Compound; Symmetry; Theory; Energy offset between the first and second valence bands [eV]
ZnTe; R-3m; r²SCAN+rVV10; 0.00
CsAg3S2; C2/m; DFT (r2SCAN); 0.00